* Ta substituting for Co at the Σ11 (113)[1-10] symmetric tilt grain boundary in fluorite CoSi2, 1.07 solute atoms per nm²: DFT (PBEsol) (remark: not checked against measurements) E_seg at the most stable site vs. the same site type in bulk CoSi₂ (negative if bound) -1.50 eV